Simulation summary

1. Nb₂WPt (Immm): SG4 atomic volume 16.5 Å3/atom
2. NbPt₄ (I4/m): PBEsol atomic volume 15.3 Å3/atom